Ir(111) surface with a 1/4 ML (2×2) oxygen overlayer in fcc hollow sites, surface Ir atom (bonded to 9 Ir, and to N of the adsorbate; 1.1 Å below the adsorbate-free surface's top heavy atom) beside intact adsorbed trisilylamine, coverage 0.98 per nm² by r2SCAN ΔSCF on r2SCAN+rVV10 geometries (remark: its lab check passed, but had no case like this; at best metastable, as a reacted form is lower) => iridium 4f7/2 electron binding energy below the Fermi level after calibration against a single experimental peak 60.33 eV, iridium 4f7/2 core-electron binding energy shift (ΔCEBE) from the same level in the substrate -0.47 eV, initial-state contribution to the substrate-referenced iridium 4f7/2 binding-energy shift -0.51 eV, final-state contribution to the Ir 4f7/2 core-level shift relative to the substrate peak 0.04 eV